Simulation summary

With HSE, we obtain for a neutral missing Ga atom in Ag1 Au5 Ga2 in No. 140 (32-atom cell, chemical potentials of the pure elements) (remark: doubtful: it includes the strain energy of another functional's geometry) a ΔE_f of 0.4 eV. Calculations on a neutral missing Fe atom (14-fold site) in Fe5 Si3 U1 in No. 123 (36-atom cell, chemical potentials of the pure elements) with r²SCAN (remark: doubtful: it includes the strain energy of another functional's geometry) yield a ΔE_f of 2.2 eV. With LDA, we obtain for a neutral missing Li atom in LiBH4 phase III (48-atom cell, chemical potentials of the pure elements) (remark: doubtful: it includes the strain energy of another functional's geometry) a ΔE_f of 4.7 eV. Calculations on a neutral missing Zr atom in ordered Hf0.5Zr2Ti0.5Si2 in No. 83 (30-atom cell, chemical potentials of the pure elements) with r²SCAN yield a ΔE_f of 4.3 eV.